trigonal Fr₂MnTe₂S₆ [P3̄c1] | r²SCAN+rVV10 | EFG V_zz (Fr): -5.79 ×10²¹ V/m² | η_Q(Fr): 0.00 | EFG V_zz (Mn): -0.23 ×10²¹ V/m² | η_Q(Mn): 0.04 | absolute value of the nuclear quadrupole coupling constant of manganese: 1.83 MHz | highest zero-field quadrupole resonance frequency of the Mn nuclei: 0.550 MHz